Si on Sn's site in free-standing monolayer SnS (puckered) / dielectric-dependent range-separated hybrid r2SCAN (remark: a charge is only barely stable) / stable charge state at midgap Fermi level: 0.00 e / upper end of the range of stable charges: 2 e / most negative stable charge state: -2 e
Al adatom defect in free-standing monolayer SnO / HSE06 / stable charge state at midgap Fermi level: 0.00 e / upper end of the range of stable charges: 1 e / most negative stable charge state: -1 e